Simulation summary

A sheet of WMo2ReS8 (+2% uniaxial strain along a shortest lattice vector) was studied in r2SCAN, where its lateral strain ε_lat (in-plane) equals -0.630 %.